{"formula": "orthorhombic PbHo₂S₄", "sg": "Pnma, orthorhombic", "xc": "r2SCAN", "mean Bader basin volume (Pb) [Å³]": 24.2, "mean Bader basin volume (Ho) [Å³]": 15.3, "mean Bader basin volume (S) [Å³]": 29.0}
{"formula": "hexagonal Sn", "sg": "P6₃/mmc, hexagonal", "xc": "r2SCAN", "mean Bader basin volume (Sn) [Å³]": 27.1}
{"formula": "orthorhombic YFe₂BC", "sg": "Cmcm, orthorhombic", "xc": "r2SCAN", "mean Bader basin volume (Y) [Å³]": 12.7, "mean Bader basin volume (Fe) [Å³]": 11.3, "mean Bader basin volume (B) [Å³]": 11.9, "mean Bader basin volume (C) [Å³]": 12.4}
{"formula": "monoclinic SrPdGeO₅", "sg": "C2/c, monoclinic", "xc": "r2SCAN", "mean Bader basin volume (Sr) [Å³]": 16.0, "mean Bader basin volume (Pd) [Å³]": 11.1, "mean Bader basin volume (Ge) [Å³]": 8.0, "mean Bader basin volume (O) [Å³]": 13.4}
{"formula": "monoclinic C₈H₁₈Cl₂Cu₂S₂", "sg": "P2₁/c, monoclinic", "xc": "r²SCAN+rVV10", "mean Bader basin volume (Cu) [Å³]": 14.2, "mean Bader basin volume (C) [Å³]": 8.7, "mean Bader basin volume (H) [Å³]": 5.8, "mean Bader basin volume (S) [Å³]": 18.3, "mean Bader basin volume (Cl) [Å³]": 29.4}
{"formula": "monoclinic C₄H₁₀N₈NiS₂", "sg": "C2/c, monoclinic", "xc": "r²SCAN+rVV10", "mean Bader basin volume (Ni) [Å³]": 11.5, "mean Bader basin volume (C) [Å³]": 5.4, "mean Bader basin volume (N) [Å³]": 13.7, "mean Bader basin volume (H) [Å³]": 3.3, "mean Bader basin volume (S) [Å³]": 31.0}
{"formula": "monoclinic NaFeSe₂", "sg": "C2/c, monoclinic", "xc": "r2SCAN", "mean Bader basin volume (Na) [Å³]": 10.6, "mean Bader basin volume (Fe) [Å³]": 13.0, "mean Bader basin volume (Se) [Å³]": 37.5}
{"formula": "hexagonal SrFe₂Rh₃", "sg": "P6/mmm, hexagonal", "xc": "r2SCAN", "mean Bader basin volume (Sr) [Å³]": 17.4, "mean Bader basin volume (Fe) [Å³]": 12.5, "mean Bader basin volume (Rh) [Å³]": 20.4}
{"formula": "monoclinic K₃Na₂TlF₆", "sg": "C2/m, monoclinic", "xc": "r2SCAN", "mean Bader basin volume (K) [Å³]": 18.7, "mean Bader basin volume (Na) [Å³]": 9.0, "mean Bader basin volume (Tl) [Å³]": 26.5, "mean Bader basin volume (F) [Å³]": 17.5}
{"formula": "triclinic SrCaFe(PO₄)₂", "sg": "P-1, triclinic", "xc": "r²SCAN+U", "mean Bader basin volume (Sr) [Å³]": 17.3, "mean Bader basin volume (Ca) [Å³]": 11.7, "mean Bader basin volume (Fe) [Å³]": 10.2, "mean Bader basin volume (P) [Å³]": 2.8, "mean Bader basin volume (O) [Å³]": 15.0}
{"formula": "monoclinic Y₂GeO₅", "sg": "P2₁/c, monoclinic", "xc": "r2SCAN", "mean Bader basin volume (Y) [Å³]": 12.4, "mean Bader basin volume (Ge) [Å³]": 8.2, "mean Bader basin volume (O) [Å³]": 14.9}
{"formula": "triclinic Sc₂Se₃", "sg": "P-1, triclinic", "xc": "r2SCAN", "mean Bader basin volume (Sc) [Å³]": 10.7, "mean Bader basin volume (Se) [Å³]": 33.5}